Within harmonic transition-state theory on r2SCAN+rVV10//rev-vdW-DF2, the reaction CH3NC(CH3)NCH* → CH3CNCH3* + HCN* on Ru(10-11) (remark: the same calculation in rev-vdW-DF2 missed its lab check on barriers) is found to have a base-10 logarithm of the forward reaction rate constant in s⁻¹ at 200 °C of 7.1, a base-10 logarithm of the forward reaction rate constant in s⁻¹ at 300 °C of 8.1, a base-10 logarithm of the forward reaction rate constant in s⁻¹ at 400 °C of 8.7 and a common logarithm of the rate constant of the back reaction in s⁻¹ per site, at 300 °C and unit coverages of 2.8.

Within harmonic transition-state theory on rev-vdW-DF2, the reaction Mo((CH3)3CN)2(N(CH3)2)2* → Mo((CH3)3CN)2(N(CH3)2)* + N(CH3)2* on Mo(110) precovered with 9.1 O per nm² (1.75 nm² cell) (remark: this method missed its lab check on clean surfaces' barriers; the layer rearranges into a higher form than its reference, and a lower one may exist; the saddle has no imaginary mode on a rigid slab; may be too fast, as any rise to the separated fragments isn't counted) is found to have a base-10 logarithm of the forward reaction rate constant in s⁻¹ at 200 °C of 10.8, a base-10 logarithm of the forward reaction rate constant in s⁻¹ at 300 °C of 11.3 and a base-10 logarithm of the forward reaction rate constant in s⁻¹ at 400 °C of 11.7.

Within harmonic transition-state theory on r2SCAN+rVV10//rev-vdW-DF2, the reaction SiClF* → SiCl* + F* on Si-terminated CoSi2(111) (remark: the same calculation in rev-vdW-DF2 missed its lab check on barriers) is found to have a base-10 logarithm of the forward reaction rate constant in s⁻¹ at 200 °C of 2.2, a base-10 logarithm of the forward reaction rate constant in s⁻¹ at 300 °C of 4.1, a base-10 logarithm of the forward reaction rate constant in s⁻¹ at 400 °C of 5.4 and a common logarithm of the rate constant of the back reaction in s⁻¹ per site, at 300 °C and unit coverages of 4.4.

Within harmonic transition-state theory on optB88-vdW//rev-vdW-DF2, the reaction SiBr2Cl* → SiBr2* + Cl* on Si-terminated C49-TiSi2(021) (axes a < c < b) (remark: the same calculation in rev-vdW-DF2 missed its lab check on barriers; the saddle has no imaginary mode on a rigid slab; the barrier may be too low, as DFT didn't follow the whole path) is found to have a base-10 logarithm of the forward reaction rate constant in s⁻¹ at 200 °C of 8.1, a base-10 logarithm of the forward reaction rate constant in s⁻¹ at 300 °C of 8.8, a base-10 logarithm of the forward reaction rate constant in s⁻¹ at 400 °C of 9.4 and a common logarithm of the rate constant of the back reaction in s⁻¹ per site, at 300 °C and unit coverages of 4.1.

the reaction cyclo[CH2CH2CHCHCH]* → CpH* + H* on Si-terminated PtSi(011) (axes b < a < c) was studied in harmonic transition-state theory on RPBE//rev-vdW-DF2, where its base-10 logarithm of the forward reaction rate constant in s⁻¹ at 200 °C equals 5.2, its base-10 logarithm of the forward reaction rate constant in s⁻¹ at 300 °C equals 6.7, its base-10 logarithm of the forward reaction rate constant in s⁻¹ at 400 °C equals 7.8 and its common logarithm of the rate constant of the back reaction in s⁻¹ per site, at 300 °C and unit coverages equals 2.7.

CH2CCH* dissociation to CHCCH* + H* at the (110) surface of tungsten was studied in harmonic transition-state theory on r2SCAN+rVV10//rev-vdW-DF2 (remark: the same calculation in rev-vdW-DF2 missed its lab check on barriers), where its base-10 logarithm of the forward reaction rate constant in s⁻¹ at 200 °C equals 5.7, its base-10 logarithm of the forward reaction rate constant in s⁻¹ at 300 °C equals 7.0, its base-10 logarithm of the forward reaction rate constant in s⁻¹ at 400 °C equals 7.9 and its common logarithm of the rate constant of the back reaction in s⁻¹ per site, at 300 °C and unit coverages equals 2.6.

the surface step Ir(CH2CHCH2)3* + H* → Ir(CH2CHCH2)2* + CH3CHCH2* on the Al/Ir-terminated (110) face of IrAl was studied in harmonic transition-state theory on rev-vdW-DF2 (remark: this method missed its lab check on barriers; only an estimate, as no saddle converged), where its log10 k_fwd (s⁻¹ per site, unit coverages) at 200 °C equals 3.9, its log10 k_fwd (s⁻¹ per site, unit coverages) at 300 °C equals 5.5 and its log10 k_fwd (s⁻¹ per site, unit coverages) at 400 °C equals 6.6.

CH3CHCHC* dissociation to CH2CHCHC* + H* at the (111) surface of rhodium was studied in harmonic transition-state theory on r2SCAN+rVV10//rev-vdW-DF2 (remark: the same calculation in rev-vdW-DF2 missed its lab check on barriers; the slab's lower magnetic state isn't used), where its base-10 logarithm of the forward reaction rate constant in s⁻¹ at 200 °C equals 8.8, its base-10 logarithm of the forward reaction rate constant in s⁻¹ at 300 °C equals 9.5, its base-10 logarithm of the forward reaction rate constant in s⁻¹ at 400 °C equals 10.0 and its common logarithm of the rate constant of the back reaction in s⁻¹ per site, at 300 °C and unit coverages equals 5.1.

Within harmonic transition-state theory on RPBE//rev-vdW-DF2, the reaction Al(CH2CHCH2)I2* → Al(CH2CHCH2)I* + I* on Al/Rh-terminated RhAl(110) is found to have a base-10 logarithm of the forward reaction rate constant in s⁻¹ at 200 °C of 12.5, a base-10 logarithm of the forward reaction rate constant in s⁻¹ at 300 °C of 12.5, a base-10 logarithm of the forward reaction rate constant in s⁻¹ at 400 °C of 12.5, a common logarithm of the rate constant of the back reaction in s⁻¹ per site, at 300 °C and unit coverages of 12.6 and a log10 of the reaction probability per gas-surface collision at 300 °C of 0.0.

Within harmonic transition-state theory on r2SCAN+rVV10//rev-vdW-DF2, the conversion of adsorbed CH3C(O)CHC(CH2)O and adsorbed oxygen into adsorbed CH2C(O)CHC(CH2)O and adsorbed OH on Pt(111) (remark: the same calculation in rev-vdW-DF2 missed its lab check on barriers; the barrier may be too low, as DFT didn't follow the whole path) is found to have a log10 k_fwd (s⁻¹ per site, unit coverages) at 200 °C of 2.4, a log10 k_fwd (s⁻¹ per site, unit coverages) at 300 °C of 4.0, a log10 k_fwd (s⁻¹ per site, unit coverages) at 400 °C of 5.2 and a common logarithm of the rate constant of the back reaction in s⁻¹ per site, at 300 °C and unit coverages of 3.7.

decomposition of adsorbed CHCHCH to adsorbed C2H2 and adsorbed CH on Ni/Si-terminated NiSi(111) was studied in harmonic transition-state theory on r2SCAN+rVV10//rev-vdW-DF2 (remark: the same calculation in rev-vdW-DF2 missed its lab check on barriers; a much lower path may exist), where its base-10 logarithm of the forward reaction rate constant in s⁻¹ at 200 °C equals -3.4, its base-10 logarithm of the forward reaction rate constant in s⁻¹ at 300 °C equals -0.6, its base-10 logarithm of the forward reaction rate constant in s⁻¹ at 400 °C equals 1.4 and its common logarithm of the rate constant of the back reaction in s⁻¹ per site, at 300 °C and unit coverages equals -0.5.

loss of one H atom from adsorbed AlH(CH3) to the surface, forming Al(CH3)* and H*, on Al-terminated RuAl(100) was studied in harmonic transition-state theory on r2SCAN+rVV10//rev-vdW-DF2 (remark: the same calculation in rev-vdW-DF2 missed its lab check on barriers), where its base-10 logarithm of the forward reaction rate constant in s⁻¹ at 200 °C equals -0.2, its base-10 logarithm of the forward reaction rate constant in s⁻¹ at 300 °C equals 2.1, its base-10 logarithm of the forward reaction rate constant in s⁻¹ at 400 °C equals 3.7 and its common logarithm of the rate constant of the back reaction in s⁻¹ per site, at 300 °C and unit coverages equals 10.5.